Simulation summary

At the HSE06-D3(BJ)//r2SCAN+rVV10 level, the etch reaction MgF2(s) + 2 pyridine(g) → MgF2(py)2(g) (py = pyridine) of MgF2 (bulk) (P42/mnm) (remark: only r2SCAN+rVV10 has a lab check's verdict) shows an overall reaction energy per removed atom of 1.68 eV.
At the r2SCAN+rVV10 level, an O atom (in O3Ru; bonded to Ru, and to 3 Cu of the surface; one of 2 alike) of the adsorbed product of the step RuO4 → RuO3* + O* on bare Cu(111) (coverage 1.14 per nm²) (remark: the product may have lower forms) shows a d(O–Ru) of 1.91 Å, a closest O–Cu contact distance to the surface of 1.98 Å, a d_max(O–Cu_surf) of 2.14 Å and a vertical distance above the highest heavy atom of the adsorbate-free surface of 1.4 Å.
According to scalar-relativistic r2SCAN, a neutral Cr atom interacting with a neutral Br atom in vacuum (interaction energy as a fraction of the bare internuclear repulsion, lowest state identified) (remark: not checked against measurements) has a Coulomb screening function at an internuclear distance of 0.6 Å of 0.0390, a Coulomb screening function at an internuclear distance of 0.7 Å of 0.0276, a Coulomb screening function at an internuclear distance of 0.8 Å of 0.0195, a Coulomb screening function at an internuclear distance of 0.9 Å of 0.0136, a Coulomb screening function at an internuclear distance of 1 Å of 0.00953 and a Coulomb screening function at an internuclear distance of 1.1 Å of 0.00672.
According to r2SCAN-D4//PBE0-D3(BJ), the gas-phase reaction Sb(OMe)3 → Sb(OMe)2 + OMe (remark: not checked against measurements) has a bond dissociation enthalpy (BDE) at 298 K of 297.8 kJ/mol.
According to HISS, the N_i defect in 4H-silicon carbide (overall spin moment 1 μB when the defect charge is 0, 0 μB when it is -1, metastable arrangement when it is 0) (remark: one vibration describes it poorly; such values missed their lab check) has a Huang–Rhys factor in charge state 0, starting from the geometry of charge state -1 of 27, an effective phonon energy ħΩ in charge state 0, along the 0/-1 configuration coordinate of 49 meV, a Huang–Rhys factor in charge state -1, starting from the geometry of charge state 0 of 23, an effective phonon energy ħΩ in charge state -1, along the 0/-1 configuration coordinate of 62 meV and a PL band width W(0 K) for hole capture by the -1 state of 0.37 eV.
At the HSE06 level, Al on Hf's site next to interstitial H in monoclinic HfO2 (P21/c) (charge +1, spin 1/2, about C1 symmetry, nucleus: Hf with 7 O at 2.02 to 2.25 Å, 2.2 Å from the atom with the most spin) (remark: a lower, rearranged state exists) shows a spin density integrated over the atom's Voronoi cell of -0.007 electrons and a d-orbital spin population in the atom's PAW sphere of -0.007 electrons.
At the r²SCAN level, a free-standing 0.61 nm thick (100) film of Al3Sc (Pm-3m) (3 atomic layers, both faces Al-terminated, with 6 O atoms/nm² adsorbed in an ordered layer on the top face, 300 K, current along [010], by projection on atomic spheres) shows a fraction of the ballistic conductance carried by the adsorbed O atoms of 9.1 %, a proportion of the total ballistic conductance G_bal in atomic plane 1 from the top (a plane of aluminum) of 12.2 %, a G_layer/G_total (ballistic, layer 2 from the top, Al/Sc) of 53.9 % and a proportion of the total ballistic conductance G_bal in atomic plane 3 from the top (a plane of aluminum) of 24.8 %.
At the PBE0-D3(BJ)/SMD//B3LYP-D4 level, the aqueous cleavage of the Hf-N bond of Hf(OH)3-NH2 (a cluster model of the oxidised surface of a nitride of Hf) by OH⁻ (3 further explicit waters, etchant at 1 mol/L, hydrolysis) (remark: this method missed its lab check; the change with temperature is unreliable; the metal has fewer neighbors than in many solids, so may react far more easily than its film; the metal may hold too few waters; ωB97M-V's barriers on metals are below measured ones) shows a log10(k_Eyring/s⁻¹) per bond at 80 °C with 1 mol/L etchant of 6.2.
At the CCSD(T)//ωB97X-D3(BJ) level, the gas-phase dissociative electron attachment e⁻ + InH(OEt) → InH + OEt⁻ (remark: not checked against measurements) shows a thermodynamic threshold energy at 0 K of 0.18 eV.
At the ωB97M-V/SMD//B3LYP-D4 level, Si-H bond breaking in SiF3-H (etch species: HF2⁻, solvent: water) (with 3 extra explicit water molecules and 1 M etchant, via an associative route) (remark: this method missed its lab check; no saddle was found, so a constrained structure stands in for it; in ωB97M-V/SMD it lies below a neighboring minimum, so is no barrier from that side) shows a Gibbs free energy of the first transition state (Si-F bond formation) relative to the separated reactants at 25 °C of 28.6 kJ/mol.
At the r²SCAN level, the C_O-H_i associate in cubic indium oxide (charge -1, atom: O with 4 In at 2.09 to 2.36 Å, 2.8 Å from the defect) shows a ground-state Bader charge of O of -1.30 e and an O Bader charge variation ΔQ with respect to the perfect lattice of -0.01 e.
At the HSE06 level, interstitial H near the interface of monoclinic HfO2(001) on amorphous SiO2 (2.3 Å into the monoclinic HfO2 from interface 2, bonded to 1 O at charge +1, bonded to 2 Hf at charge -1) (remark: one site in one model; one charge is only metastable; its depth differs with its charge; this method missed its lab check) shows a CTL (+1/0) relative to the m-HfO2 VBM of 6.43 eV, a (+1/0) charge transition level below the CBM of monoclinic HfO2 of -0.75 eV, a (+1/0) charge transition level above the VBM of amorphous SiO2 of 7.03 eV and a (+1/0) charge transition level below the CBM of amorphous SiO2 of 0.44 eV.
At the PBE0-D3(BJ)//ωB97X-D3(BJ) level, the gas-phase oxidative addition WCp2 + CH3OH → WH(CH3O)Cp2 (remark: the same calculation in ωB97M-V missed its lab check on transition metals' reaction enthalpies; strong spin-orbit coupling is left out) shows a 298 K reaction enthalpy of -147.7 kJ/mol.
At the r2SCAN+rVV10//rev-vdW-DF2 level, SiI3N(CH3)2 adsorbed on the silicon-terminated (021) face of the C49 polymorph of TiSi2 (a axis shortest, b axis longest) (remark: the same calculation in rev-vdW-DF2 missed its lab check on binding energies; some starts fell apart, so it may be short-lived) shows a free energy of adsorption with harmonic vibrational contributions at 200 °C and 10 Pa of 0.69 eV, a free energy of adsorption with harmonic vibrational contributions at 300 °C and 10 Pa of 0.99 eV and a free energy of adsorption with harmonic vibrational contributions at 400 °C and 10 Pa of 1.28 eV.
According to r²SCAN, an O atom (bonded to 2 In and 1 Zn at 1.90 to 2.13 Å) in amorphous indium gallium zinc oxide with an atomic ratio of In:Ga:Zn = 2:1:1 (quenched structure 3, no defects) (remark: such values missed their lab check; a learned potential made the glass) has a C_Q(¹⁷O) of 5.39 MHz and a quadrupolar asymmetry parameter η_Q of 0.88.
According to rev-vdW-DF2, CH3NH_ads → CH3_ads + NH_ads on ScSi(010) (Sc/Si-term., c < a < b) (remark: this method missed its lab check) has an energy barrier for the surface reaction from the adsorbed initial state of 1.82 eV.
According to a collision-limit estimate on CCSD(T)//PBE0-D3(BJ) with Lindemann falloff, the gas-phase reaction AlH2(N(CH3)2) → AlH2 + N(CH3)2 (remark: not checked against measurements) has a log10 of an upper bound on the rate constant in s⁻¹ at 300 °C, in 100 Pa of N2 of -17.6.
At the optB88-vdW//rev-vdW-DF2 level, CH3NC on Ni-terminated δ-Ni2Si(100), indexed with b < a < c (remark: the same calculation in rev-vdW-DF2 missed its lab check) shows an E_form (ref. CH4(g), NH3(g), H2(g)) of 2.40 eV.
According to PBEsol, the band of the Si-H stretch of SiH3 bonded to Si (2 modes per cell) at the reacting site after the step Si2H6(g) → Si2H5* + H* (at two bonded surface atoms (bare Ge and bare Ge)) on otherwise H-covered Ge(110) (1.4 nm² cell) (remark: not checked against measurements; the product may have lower forms) has an integrated IR absorption intensity per cell, polarised along the surface normal of 57 km/mol.
At the PBEsol on r2SCAN+rVV10 geometries level, an unsupported 12-cation-layer (011) slab cleaved from ferroelectric o-ZrO2 (Pca21) (1 O²⁻ relocated to the positive face from the negative face for every 76 Å², 1 by 2 surface cell, polar direction parallel to c) (remark: not checked against measurements) shows a surface formation energy (mean of both faces) of 1.46 J m⁻², an energy measured from that of the bulk P21/c monoclinic structure of 339.9 meV per cation, a total energy of the corresponding bulk phase relative to the bulk m-phase (P21/c) of 52.3 meV per cation and a vacuum level difference between the polar faces (positive minus negative) of -0.10 eV.
According to HSE06 on r2SCAN geometries, an O atom (bonded to 2 In and 2 Zn; to 3 In and 1 Zn without the defect; 2.76 Å from the defect) at an O vacancy (charge 0; the missing O was bonded to 2 In and 2 Zn; nearest metals In at 1.4 Å, Zn at 2.1 Å, In at 2.7 Å, Zn at 3.2 Å and Zn at 3.3 Å) in amorphous In-Zn oxide (In:Zn = 1:3) (remark: such values missed their lab check; a learned potential made the glass; includes a lasting rearrangement of the glass) has a C_Q(¹⁷O) of 2.30 MHz.
According to scalar-relativistic Hartree-Fock, a neutral He atom interacting with a neutral Mn atom in vacuum (lowest electronic state found, classical scattering, repulsive part of the potential, vs. center-of-mass energy) (remark: not checked against measurements) has a momentum-transfer cross section at 100 eV of 1.25 Å², a momentum-transfer cross section at 300 eV of 0.571 Å², a momentum-transfer cross section at 1000 eV of 0.222 Å² and a momentum-transfer cross section at 3000 eV of 0.0744 Å².
At the PBEsol level, Sr and Si co-doped wurtzite AlN (8.33% and 8.33% of cation sites, respectively) (stress-free, Al40Sr4Si4N48 SQS supercell, one configuration, monodomain) (remark: the same calculation in r2SCAN+rVV10 missed its lab check) shows a piezoelectric modulus d33 of 6.1 pm/V, a piezoelectric modulus d31 of -2.6 pm/V, a piezoelectric modulus d15 of -4.7 pm/V and a clamped-film piezoelectric coefficient d33,f along c of 4.31 pm/V.
According to binary-encounter-Bethe (BEB) theory on Hartree-Fock orbitals with an ωB97M-V threshold, gaseous Si(allyl)Cl3 (name: (allyl)trichlorosilane) (remark: not checked against measurements) has a k_ion (Maxwellian electrons, k_BT = 2 eV) of 2.9e-16 m³/s, a k_ion (Maxwellian electrons, k_BT = 3 eV) of 2.8e-15 m³/s, a k_ion (Maxwellian electrons, k_BT = 5 eV) of 2.1e-14 m³/s and a k_ion (Maxwellian electrons, k_BT = 10 eV) of 1.2e-13 m³/s.